First-principles data

r²SCAN+rVV10 run on Na3Ba2NpSe6 (C2/m) finished: electron density-of-states effective mass = 4.3 m_e, effective density of states for electrons at T = 300 K = 2.3e+20 cm⁻³, CB1–CB2 separation within the CBM spin channel = 0.00 eV, mh = 6.6 m_e, effective hole mass for density of states calculations = 6.4 m_e, valence-band effective DOS at 300 K = 4e+20 cm⁻³